Simulation summary

[PBEsol on rescaled r2SCAN geometries] iridium (space group No. 225), brittle cleavage along a (111) sheet of Rh solutes occupying Ir lattice sites, 3.91 Rh atoms/nm² (1 per 4 primitive surface cells), charge-neutral supercell, cleaved between atomic layers 2.22 Å apart (remark: not checked against measurements): W_sep(with Rh) − W_sep(pure) per Rh atom for rigid cleavage = 0.02 eV, maximum traction under rigid separation (estimated at the r2SCAN peak-traction opening) = 44.2 GPa, peak traction change Δσ_max/σ_max,0 relative to the pure crystal (estimated at the r²SCAN peak opening) = -1.2 %